[GGA-PBEsol] CdZn₅S₅Se (No. 156): calculated density = 4.550 g/cm3, mean nearest-neighbour distance = 2.346 Å, a-axis length = 3.864 Å, unit-cell edge length c = 19.15 Å, mean distance between the cadmium site and the 4 closest atoms = 2.481 Å